{"compound": "lone Li atom on a substrate-free pristine 1T-HfSe₂ single layer", "method": "HSE06+rVV10 on r²SCAN+rVV10 geometries", "remark": "the same calculation in r2SCAN+rVV10 missed its lab check; may not be converged", "ΔETS for atom permeation, referenced to the gas-phase atom [eV]": 0.73}